According to r²SCAN, TaCoNiRh (#47) has an elastic stiffness constant C11 of 365 GPa, an elastic stiffness constant C12 of 190 GPa, an elastic stiffness constant C13 of 206 GPa, an elastic stiffness constant C22 of 369 GPa, an elastic stiffness constant C23 of 168 GPa and an elastic stiffness constant C33 of 410 GPa.
At the r2SCAN+SOC level, RbBe2P3O10 (#15) shows a bandgap (r2SCAN, SOC included) of 6.43 eV.
At the r²SCAN level, Ca2IrPd3Ge4 (P-4m2) (remark: metallic, and in good metals electrons carry most of the heat) shows a Pugh's ratio B/G of 2.75, a P-wave velocity VP of 4.54 km/s, a transverse speed of sound of 2.25 km/s, a Debye-averaged speed of sound of 2.52 km/s, a Debye temperature of 284 K and a minimum lattice thermal conductivity κ_min of 0.72 W/(m K).
At the r2SCAN+U level, BaVWO6 (#5) shows a closest V–O contact distance of 1.86 angstrom, a closest W–O contact distance of 1.88 angstrom and a closest Ba–O contact distance of 2.69 angstrom.
At the r²SCAN level, Hf4RhCu (#123) shows an average Bader volume per Hf atom of 17.4 Å³, an average Bader volume per Rh atom of 21.9 Å³ and an average Bader volume per Cu atom of 18.9 Å³.
At the HSE06 level, Pb2HgNpO6 (#146) shows a calculated energy band gap of 2.69 eV.
According to r²SCAN, Ba2MgAl3Sn4 (#115) has an imaginary part of the interband dielectric function at 3 eV of 19 and an imaginary part of the interband dielectric function at 5 eV of 4.5.
According to r²SCAN, NiPdSi (#189) has a main component Vzz of the EFG tensor at Ni of 0.88 ×10²¹ V/m², a Ni quadrupolar asymmetry parameter ηQ of 0.71, an absolute value of the nuclear quadrupole coupling constant of nickel of 3.46 MHz and a frequency of the uppermost Ni NQR line of 1.87 MHz.
According to r²SCAN, FeIr3 (#65) has an enthalpy of formation of -0.11 eV/atom.
At the r²SCAN level, SrAu3Ga (#107) shows a volume of 22.3 Å3/atom.
According to r²SCAN, Ti2W (P21/m) has a density of states at the Fermi level with spin-orbit coupling of 1.21 per eV per atom and a cohesive energy per atom with spin-orbit coupling (SOC) of 5.58 eV/atom.
At the r²SCAN level, Ti5Ge2Sb (#140) shows an imaginary part of the interband dielectric function at 0.5 eV of 56, an imaginary part of the interband dielectric function at 0.75 eV of 32, an imaginary part of the interband dielectric function at 1 eV of 25, an imaginary part of the interband dielectric function at 1.25 eV of 21, an imaginary part of the interband dielectric function at 1.5 eV of 19 and an imaginary part of the interband dielectric function at 2 eV of 18.
According to r²SCAN, EuSc2O4 (#227) has an O quadrupolar asymmetry parameter ηQ of 0.00, an absolute value of the nuclear quadrupole coupling constant of oxygen of 1.54 MHz and a frequency of the uppermost O NQR line of 0.462 MHz.
According to r²SCAN, Hf2VZn (#123) has a density of states at the Fermi level with spin-orbit coupling of 0.36 per eV per atom and a cohesive energy per atom with spin-orbit coupling (SOC) of 4.70 eV/atom.
At the r2SCAN+U level, CoV3O8 (#45) shows an enthalpy of formation of -2.22 eV/atom.
According to r²SCAN, HfTaCr (#74) has a colour parameter L* of 83, a CIELAB a* (+ red, − green) of -2, a CIELAB b* of 5 and a CIELAB chroma C* of 5.
At the r2SCAN+rVV10 level, Ag2Sn3Br8 (#12) shows a number of 4d electrons per silver atom in filled states of 9.9, a band center ε_4d − E_VBM of occupied Ag states of -2.77 eV, a number of 5s electrons per tin atom in filled states of 2.0, a band center ε_5s − E_VBM of occupied Sn states of -5.10 eV, a number of 5p electrons per tin atom in filled states of 1.4 and a number of 4p electrons per bromine atom in filled states of 5.4.
At the r²SCAN level, Sc3TaAl8 (R3m) shows an imaginary part of the interband dielectric function at 3 eV of 15 and an imaginary part of the interband dielectric function at 5 eV of 11.
According to r²SCAN, PtAuIn2 (#164) has a number of 5p electrons per indium atom in filled states of 1.9 and a mean energy of the filled indium 5p states measured from the Fermi level of -3.68 eV.
According to r²SCAN, Mo2CoIr (#25) has an enthalpy of formation of -0.07 eV/atom.
According to r²SCAN, Hf2ZrFe9 (R-3m) has a number of 5d electrons per hafnium atom in filled states of 3.2, a mean energy of the filled hafnium 5d states measured from the Fermi level of -2.40 eV, a number of 4d electrons per zirconium atom in filled states of 3.1, a mean energy of the filled zirconium 4d states measured from the Fermi level of -2.37 eV, a number of 3d electrons per iron atom in filled states of 6.8 and a mean energy of the filled iron 3d states measured from the Fermi level of -2.46 eV.
According to r2SCAN+rVV10, SrN2I2 (#12) has an enthalpy of formation of -1.16 eV/atom.
At the r²SCAN level, Fe2HfSb (#194) shows an average Bader charge of Fe of -0.46 e, an average Bader charge of Hf of 1.48 e and an average Bader charge of Sb of -0.57 e.
At the r²SCAN level, Mg3Pd2Sn3 (Cmcm) shows a density of states at the Fermi level with spin-orbit coupling of 0.43 per eV per atom.
At the r2SCAN+rVV10 level, Sr3SnN (#221) shows a total magnetic moment per atom of 0.08 μB per atom.
According to r²SCAN, VMo5Ge2 (#115) has a closest V–Mo contact distance of 2.43 angstrom, a minimum Mo–Mo interatomic distance of 2.46 angstrom and a closest Mo–Ge contact distance of 2.70 angstrom.
At the r2SCAN+U level, Rb3CeU2O9 (#156) shows a total magnetic moment per atom of 0.07 μB per atom.
According to r²SCAN, Y2ZrCo2 (P4/mbm) has a main component Vzz of the EFG tensor at Co of 3.45 ×10²¹ V/m², a Co quadrupolar asymmetry parameter ηQ of 0.42, an absolute value of the nuclear quadrupole coupling constant of cobalt of 35.0 MHz and a frequency of the uppermost Co NQR line of 7.37 MHz.
According to r²SCAN, tin-119 Mössbauer spectra of SrPt2Sn2 (#11) has an average Mössbauer isomer shift (IS) referenced to CaSnO3 or SnO2 of 1.72 mm/s.
According to r²SCAN, Ta2RhB2 (#127) has a real part of the dielectric function at 633 nm of 10 and an imaginary part of the dielectric function at 633 nm of 21.
According to r2SCAN+rVV10, C7H2ClF3O2 (#14) has an enthalpy of formation of -0.69 eV/atom.
At the r2SCAN+rVV10 level, Tl2CdBr2Cl2 (Ama2) shows an electron effective mass along the c axis of 0.79 m0, an electron mass parallel to the b-axis of 0.91 m0 and a me* along a of 2.9 m0.